amorphous InGaZnO4 of low density (5.53 g/cm³), In atom (neighbours O at 2.05, 2.13, 2.16, 2.17 and 2.31 Å; nearest metal Ga at 3.10 Å; 2.26 Å from the defect) at an O vacancy (charge +2; the missing O was bonded to 2 In and 2 Ga; nearest metals In at 2.3 Å, Ga at 2.5 Å, In at 2.6 Å, Ga at 3.0 Å and Ga at 3.3 Å); HSE06 on r2SCAN geometries (remark: such values missed their lab check, which had only other elements; a learned potential made the glass); ¹¹⁵In C_Q 285 MHz; electric-field-gradient (EFG) asymmetry η 0.32
amorphous indium zinc oxide with an atomic In:Zn ratio of 1:1, In atom (bonded to 6 O; to 5 O without the defect; 2.78 Å from the defect) at an O vacancy holding two H (charge +2; as one H on metal and a hydroxyl; the missing O was bonded to 4 In; nearest metals In at 2.0 Å, In at 2.1 Å, In at 2.4 Å, In at 2.6 Å and In at 3.5 Å); DFT-r2SCAN (remark: such values missed their lab check, which had only other elements; a learned potential made the glass); ¹¹⁵In C_Q 286 MHz; electric-field-gradient (EFG) asymmetry η 0.39
amorphous phase of In-Ga-Zn-O with 1:3:2 cation stoichiometry, In atom (bonded to 5 O at 2.08 to 2.16 Å), defect-free quenched configuration #7; r2SCAN with semicore states (remark: such values missed their lab check, which had only other elements; a learned potential made the glass); ¹¹⁵In C_Q 283 MHz
amorphous indium gallium oxide with an atomic In:Ga ratio of 1:1, In atom (bonded to 5 O; 2.97 Å from the defect) at interstitial H (charge +1; as a hydroxyl; nearest metals Ga at 2.4 Å, In at 2.6 Å, Ga at 2.9 Å, In at 3.0 Å and In at 3.2 Å); HSE06 on r2SCAN geometries (remark: such values missed their lab check, which had only other elements; a learned potential made the glass); ¹¹⁵In C_Q 254 MHz
amorphous In-Ga-Zn oxide (In:Ga:Zn = 3:2:1), In atom (bonded to 4 O; to 5 O without the defect; 2.33 Å from the defect) at an O vacancy (charge 0; the missing O was bonded to 2 In and 1 Zn; nearest metals In at 1.6 Å, In at 2.3 Å, Ga at 2.8 Å, Zn at 2.9 Å and Ga at 3.4 Å); LAK on r2SCAN geometries (remark: such values missed their lab check, which had only other elements; a learned potential made the glass); ¹¹⁵In C_Q -211 MHz
amorphous indium gallium oxide with an atomic In:Ga ratio of 1:2, In atom (bonded to 5 O; 3.94 Å from the defect) at an O vacancy (charge 0; the missing O was bonded to 4 Ga; nearest metals Ga at 1.8 Å, Ga at 2.1 Å, Ga at 2.3 Å, Ga at 2.3 Å and Ga at 3.2 Å); LAK on r2SCAN geometries (remark: such values missed their lab check, which had only other elements; a learned potential made the glass); ¹¹⁵In C_Q -287 MHz
amorphous phase of In-Ga-Zn-O with 5:1:6 cation stoichiometry, In atom (bonded to 5 O at 2.03 to 2.20 Å), defect-free quenched configuration #3; r2SCAN with semicore states (remark: such values missed their lab check, which had only other elements; a learned potential made the glass; the sign means little, as η is near 1); ¹¹⁵In C_Q 208 MHz
amorphous phase of In-Ga-Zn-O with 4:2:3 cation stoichiometry, In atom (bonded to 4 O; 3.99 Å from the defect) at an O vacancy holding one H (charge -1; as H on metal; the missing O was bonded to 2 In and 1 Ga; nearest metals In at 1.9 Å, In at 2.1 Å, Ga at 2.9 Å, In at 3.1 Å and Ga at 3.2 Å); HSE06 on r2SCAN geometries (remark: such values missed their lab check, which had only other elements; a learned potential made the glass; it may ionize in a larger cell; metals trap two of the electrons, and in HSE06 such forms are almost never as stable as charge +1; includes a lasting rearrangement of the glass); ¹¹⁵In C_Q 385 MHz
amorphous In2O3, In atom (bonded to 6 O at 2.07 to 2.28 Å) (the lower in coupling of 2 such), defect-free, quenched sample 2; DFT-r2SCAN (remark: such values missed their lab check, which had only other elements; a learned potential made the glass); ¹¹⁵In C_Q -111 MHz; electric-field-gradient (EFG) asymmetry η 0.60
amorphous indium zinc oxide with an atomic In:Zn ratio of 5:1, In atom (bonded to 5 O at 2.06 to 2.43 Å), defect-free quenched configuration #2; LAK on r2SCAN geometries (remark: such values missed their lab check, which had only other elements; a learned potential made the glass; the sign means little, as η is near 1); ¹¹⁵In C_Q -271 MHz
amorphous phase of In-Ga-Zn-O with 4:1:1 cation stoichiometry, In atom (bonded to 5 O; 3.90 Å from the defect) at an O vacancy (charge 0; the missing O was bonded to 3 In and 1 Zn; nearest metals Zn at 1.9 Å, In at 2.0 Å, In at 2.1 Å, In at 2.3 Å and In at 3.7 Å); HSE06 on r2SCAN geometries (remark: such values missed their lab check, which had only other elements; a learned potential made the glass; it may ionize in a larger cell); ¹¹⁵In C_Q -225 MHz
amorphous phase of In-Ga-Zn-O with 2:1:1 cation stoichiometry, In atom (bonded to 5 O and 1 H; to 5 O without the defect; 2.24 Å from the defect) at an O vacancy holding one H (charge -1; as H on metal; the missing O was bonded to 3 In and 1 Zn; nearest metals Zn at 1.9 Å, In at 2.2 Å, In at 2.2 Å, In at 2.8 Å and Zn at 3.5 Å); HSE06 on r2SCAN geometries (remark: such values missed their lab check, which had only other elements; a learned potential made the glass; it may ionize in a larger cell; metals trap two of the electrons, and in HSE06 such forms are almost never as stable as charge +1); ¹¹⁵In C_Q 239 MHz
amorphous phase of In-Ga-Zn-O with 3:1:2 cation stoichiometry, In atom (bonded to 5 O; 3.55 Å from the defect) at an O vacancy holding one H (charge +1; as H on metal; the missing O was bonded to 2 In and 2 Zn; nearest metals Zn at 1.9 Å, In at 2.1 Å, In at 2.9 Å, Zn at 3.1 Å and Ga at 3.1 Å); DFT-r2SCAN (remark: such values missed their lab check, which had only other elements; a learned potential made the glass); ¹¹⁵In C_Q 179 MHz; electric-field-gradient (EFG) asymmetry η 0.77
amorphous phase of In-Ga-Zn-O with 1:1:4 cation stoichiometry, In atom (bonded to 5 O; 3.76 Å from the defect) at an O vacancy holding one H (charge -1; as H on metal; the missing O was bonded to 1 Ga and 2 Zn; nearest metals Zn at 1.6 Å, Zn at 1.7 Å, Zn at 2.1 Å, Zn at 2.2 Å and Zn at 3.3 Å); DFT-r2SCAN (remark: such values missed their lab check, which had only other elements; a learned potential made the glass; it may ionize in a larger cell; metals trap two of the electrons, and in HSE06 such forms are almost never as stable as charge +1; includes a lasting rearrangement of the glass; the sign means little, as η is near 1); ¹¹⁵In C_Q -116 MHz; electric-field-gradient (EFG) asymmetry η 0.90
amorphous indium gallium oxide with an atomic In:Ga ratio of 3:1, In atom (bonded to 5 O; 3.06 Å from the defect) at an O vacancy holding two H (charge 0; as two H on metals; the missing O was bonded to 1 In and 2 Ga; nearest metals Ga at 1.8 Å, In at 2.2 Å, Ga at 2.5 Å, Ga at 2.9 Å and Ga at 3.5 Å); DFT-r2SCAN (remark: such values missed their lab check, which had only other elements; a learned potential made the glass); ¹¹⁵In C_Q 236 MHz; electric-field-gradient (EFG) asymmetry η 0.33
amorphous phase of In-Ga-Zn-O with 10:1:1 cation stoichiometry, In atom (bonded to 6 O; 2.57 Å from the defect) at interstitial H (charge +1; as a hydroxyl; nearest metals In at 2.5 Å, In at 2.6 Å, In at 2.8 Å, In at 2.9 Å and In at 2.9 Å); HSE06 on r2SCAN geometries (remark: such values missed their lab check, which had only other elements; a learned potential made the glass; the structure isn't a minimum in HSE06; includes a lasting rearrangement of the glass); ¹¹⁵In C_Q 166 MHz
amorphous In-Ga-Zn oxide (In:Ga:Zn = 2:2:1), In atom (bonded to 6 O at 2.12 to 2.43 Å), defect-free, quenched sample 3; r2SCAN with semicore states (remark: such values missed their lab check, which had only other elements; a learned potential made the glass); ¹¹⁵In C_Q 188 MHz
amorphous phase of In-Ga-Zn-O with 3:1:1 cation stoichiometry, In atom (bonded to 5 O at 2.07 to 2.32 Å), defect-free quenched configuration #4; DFT-r2SCAN (remark: such values missed their lab check, which had only other elements; a learned potential made the glass; the sign means little, as η is near 1); ¹¹⁵In C_Q 201 MHz; electric-field-gradient (EFG) asymmetry η 0.90
amorphous phase of In-Ga-Zn-O with 2:3:1 cation stoichiometry, In atom (bonded to 6 O; 3.58 Å from the defect) at interstitial H (charge +1; as a hydroxyl; nearest metals Ga at 2.6 Å, In at 2.6 Å, Ga at 2.7 Å, In at 2.8 Å and In at 3.0 Å); DFT-r2SCAN (remark: such values missed their lab check, which had only other elements; a learned potential made the glass); ¹¹⁵In C_Q 210 MHz; electric-field-gradient (EFG) asymmetry η 0.33
amorphous phase of In-Ga-Zn-O with 1:2:1 cation stoichiometry, In atom (bonded to 6 O at 2.08 to 2.37 Å), defect-free quenched configuration #1; HSE06 on r2SCAN geometries (remark: such values missed their lab check, which had only other elements; a learned potential made the glass); ¹¹⁵In C_Q 241 MHz